Computed values

crystal & case & method & remark & average Mo-Mo bond length between deposited atoms and substrate atoms [Å] & mean Mo-O bond length between added atoms and substrate [Å] \\
\hline
bcc Mo(111) capped with a thin melt-quenched MoO2 layer & layer with 43 atoms nm⁻², mean of 2 structures, cell cross-section 155 Å² & r²SCAN & a learned potential made the layer & 2.92 & 2.12 \\